{"compound": "α-cristobalite SiO2(101) with 4.9 single silanols per nm²", "system": "etch step (*O)3SiF + HCl(g) → (*O)2SiClF + *OH (HCl breaking the Si-O back bond), 1.63 nm² cell", "method": "transition-state theory on ωB97M-V//r2SCAN+rVV10", "remark": "r2SCAN+rVV10 missed its lab check on barriers", "log10 of the rate per vacant site in s⁻¹ for barrier crossing from the gas phase, 1 Torr and 25 °C": -18.8, "log10 of the rate per vacant site in s⁻¹ for barrier crossing from the gas phase, 1 Torr and 250 °C": -9.8, "log10 of the rate per vacant site in s⁻¹ for barrier crossing from the gas phase, 1 Torr and 600 °C": -4.9, "log10 of the unimolecular rate constant in s⁻¹ at 25 °C, adsorbed state to transition state": -15.7, "log10 of the unimolecular rate constant in s⁻¹ at 250 °C, adsorbed state to transition state": -3.8, "log10 of the unimolecular rate constant in s⁻¹ at 600 °C, adsorbed state to transition state": 2.4}
{"compound": "Si(111), with one H on each top Si atom", "system": "etch step (*Si)3SiH + HBr(g) → (*Si)3SiBr + H2(g) (HBr replacing H), 1.15 nm² cell", "method": "transition-state theory on HSE06-D3(BJ)//r2SCAN+rVV10", "remark": "r2SCAN+rVV10 missed its lab check on barriers", "log10 of the rate per vacant site in s⁻¹ for barrier crossing from the gas phase, 1 Torr and 25 °C": -14.8, "log10 of the rate per vacant site in s⁻¹ for barrier crossing from the gas phase, 1 Torr and 250 °C": -7.1, "log10 of the rate per vacant site in s⁻¹ for barrier crossing from the gas phase, 1 Torr and 600 °C": -2.9, "log10 of the unimolecular rate constant in s⁻¹ at 25 °C, adsorbed state to transition state": -8.4, "log10 of the unimolecular rate constant in s⁻¹ at 250 °C, adsorbed state to transition state": 0.4}
{"compound": "clean Si(001)-(2×1) surface", "system": "reaction PH3(g) → PH2* + H* (dissociative adsorption; PH2 goes to the Si atom and H to the Ge atom) at neighbouring atoms of two dimers in one row (bare Si and bare Ge), surface cell area 2.36 nm²", "method": "transition-state theory on RPBE//r2SCAN+rVV10", "remark": "r2SCAN+rVV10 missed its lab check on barriers; a state with two lone dangling bonds may have a lower, spin-polarized form", "log₁₀ of the rate of crossing the barrier from the gas, per free site, in s⁻¹, at p = 1 Torr and T = 800 °C": 2.3, "log₁₀ of the rate of crossing the barrier from the gas, per free site, in s⁻¹, at p = 1 Torr and T = 1000 °C": 2.4, "log10 of the rate coefficient in s⁻¹ for crossing the barrier out of the adsorbed state at 400 °C": 8.6, "log10 of the rate coefficient in s⁻¹ for crossing the barrier out of the adsorbed state at 600 °C": 9.5, "log10 of the rate coefficient in s⁻¹ for crossing the barrier out of the adsorbed state at 800 °C": 10.0, "log10 of the rate coefficient in s⁻¹ for crossing the barrier out of the adsorbed state at 1000 °C": 10.5}
{"compound": "α-AlF3(01-12) with one added AlF3 unit", "system": "ligand transfer F* + TiCl4 → Cl* + TiFCl3, which hands Cl to the added Al atom (originally bonded to 5 F), 1.92 nm² cell", "method": "transition-state theory on HSE06-D3(BJ)//r2SCAN+rVV10", "remark": "r2SCAN+rVV10 missed its lab check on barriers; a higher saddle may lie on the way; a lower path may exist; the barrier may be largely the molecule's release from another site", "log10 of the rate per vacant site in s⁻¹ for barrier crossing from the gas phase, 1 Torr and 350 °C": -0.8, "log10 of the unimolecular rate constant in s⁻¹ at 150 °C, adsorbed state to transition state": -6.6, "log10 of the unimolecular rate constant in s⁻¹ at 250 °C, adsorbed state to transition state": -2.7, "log10 of the unimolecular rate constant in s⁻¹ at 350 °C, adsorbed state to transition state": -0.1}
{"compound": "β-Si3N4(0001) surface with 6.0 NH2 and 6.0 NH groups per nm²", "system": "etch step (*N)SiF3 + H2O(g) → *NH + SiF3(OH)(g) (H2O breaking the last Si-N back bond; once the site has reacted with 2 HF; the site also has a dative bond), surface unit cell of 1.50 nm²", "method": "transition-state theory on ωB97M-V//r2SCAN+rVV10", "remark": "r2SCAN+rVV10 missed its lab check on barriers; the reference surface relaxed to a lower form", "log10 of the rate per vacant site in s⁻¹ for barrier crossing from the gas phase, 1 Torr and 25 °C": -10.1, "log10 of the rate per vacant site in s⁻¹ for barrier crossing from the gas phase, 1 Torr and 250 °C": -5.2, "log10 of the rate per vacant site in s⁻¹ for barrier crossing from the gas phase, 1 Torr and 600 °C": -2.5, "log10 of the unimolecular rate constant in s⁻¹ at 25 °C, adsorbed state to transition state": -7.3, "log10 of the unimolecular rate constant in s⁻¹ at 250 °C, adsorbed state to transition state": 0.8, "log10 of the unimolecular rate constant in s⁻¹ at 600 °C, adsorbed state to transition state": 5.1}
{"compound": "(2×1) phase of H-covered Ge(001)", "system": "reaction GeH4(g) + H* → GeH3* + H2(g) (exchange with a surface group; the molecule's Ge atom gives one of its own H atoms to the leaving group, and takes the surface's) at a surface Ge atom, surface cell area 2.56 nm²", "method": "transition-state theory on ωB97M-V//r2SCAN+rVV10", "remark": "not checked against measurements; a lower path may exist", "log₁₀ of the rate of crossing the barrier from the gas, per free site, in s⁻¹, at p = 1 Torr and T = 300 °C": -12.6, "log₁₀ of the rate of crossing the barrier from the gas, per free site, in s⁻¹, at p = 1 Torr and T = 400 °C": -10.0, "log₁₀ of the rate of crossing the barrier from the gas, per free site, in s⁻¹, at p = 1 Torr and T = 500 °C": -8.0, "log10 of the rate coefficient in s⁻¹ for crossing the barrier out of the adsorbed state at 300 °C": -5.5, "log10 of the rate coefficient in s⁻¹ for crossing the barrier out of the adsorbed state at 400 °C": -2.7, "log10 of the rate coefficient in s⁻¹ for crossing the barrier out of the adsorbed state at 500 °C": -0.5}